Within PET-OMat-S (machine-learned potential), a neutral Cd vacancy (site 1 of 4) in Cd2ZnS2Se (P3m1) (36-atom cell, from the pure elements) is found to have an E_f of 3.5 eV.